According to DFT (PBE), cubic BaF$_2$ (ε_[110] = +1.5%, uniaxial) has a strain energy of 1.081 meV/atom and a uniaxial normal stress (compression negative) of 1.142 GPa.
According to DFT (LDA), ordered Sc$_{0.5}$Al$_{0.5}$N (space group P-4m2) ((001) plane strained biaxially by +2%) has a strain energy of 5.119 meV/atom and a mean biaxial stress (tension positive) of 3.269 GPa.
At the DFT (r2SCAN) level, HfSiC$_2$ (space group R3m) (+2% [0001] uniaxial strain, lateral dimensions fixed) shows a strain energy of 6.124 meV/atom and a uniaxial normal stress (compression negative) of 7.449 GPa.
At the rev-vdW-DF2 level, CuAu-ordered GaAlAs2 (space group P-4m2) (+2.4% biaxial strain in the (110) plane, other dimensions held) shows a strain energy of 11.66 meV/atom and a mean biaxial stress (tension positive) of 3.249 GPa.
At the DFT (PBE) level, delta-AuSn (space group P6$_3$/mmc) (+1.6% biaxial strain parallel to (11-20), zero out-of-plane strain) (remark: doubtful) shows a strain energy of 6.209 meV/atom.
At the PET-OMAD-S (machine-learned potential) level, InN ((0001) plane strained biaxially by +3%) shows a strain energy of 20.06 meV/atom and a mean biaxial stress (tension positive) of 6.626 GPa.
At the MACE-MPA-0 (machine-learned potential) level, rhombohedral Al4C3 (space group R-3m) (+0.5% biaxial strain in the (0001) plane) shows a strain energy of 0.704 meV/atom and a mean biaxial stress (tension positive) of 1.897 GPa.
At the PET-OMat-S+D3(BJ) (machine-learned potential) level, wurtzite SiC ((10-10) plane strained biaxially by -2.25%) shows a strain energy of 18.50 meV/atom and a mean biaxial stress (tension positive) of -13.22 GPa.
According to PET-OMAD-S (machine-learned potential), ScAuGe (space group P63mc) (-1% biaxial strain in the (0001) plane) has a strain energy of 3.269 meV/atom and a mean biaxial stress (tension positive) of -2.925 GPa.
According to DFT (r2SCAN), antifluorite Mg2Sn (space group Fm-3m) (-1.5% biaxial strain in the (001) plane) has a strain energy of 3.691 meV/atom and a mean biaxial stress (tension positive) of -1.556 GPa.
According to PBEsol+D3, InAl$_2$P$_2$As (space group I-4m2) ((001) plane strained biaxially by -1.5%) has a strain energy of 3.431 meV/atom and a mean biaxial stress (tension positive) of -1.644 GPa.
At the optB86b-vdW level, rutile GeO2 (space group P42/mnm) (+1.5% biaxial strain in the (100) plane) shows a strain energy of 4.605 meV/atom and a mean biaxial stress (tension positive) of 5.537 GPa.
According to MACE-MPA-0 (machine-learned potential), ordered Sc$_{0.75}$Al$_{0.25}$N (space group I4/mmm) ((001) plane strained biaxially by +0.5%) has a strain energy of 0.682 meV/atom and a mean biaxial stress (tension positive) of 2.002 GPa.
According to DFT (PBEsol), AlBP$_2$ (space group R3m) (+1.6% [0001] uniaxial strain, lateral dimensions fixed) has a strain energy of 3.447 meV/atom and a uniaxial normal stress (compression negative) of 4.343 GPa.
According to PET-OMat-S (machine-learned potential), B19 WIr (space group Pmma) (+1.5% biaxial strain parallel to (001), zero out-of-plane strain) has a strain energy of 15.75 meV/atom and a mean biaxial stress (tension positive) of 10.79 GPa.
At the r2SCAN+D3(BJ) level, ordered Mg$_{0.5}$Zn$_{0.5}$O (space group R-3m) ((0001) plane strained biaxially by +4.5%) shows a strain energy of 41.88 meV/atom and a mean biaxial stress (tension positive) of 15.15 GPa.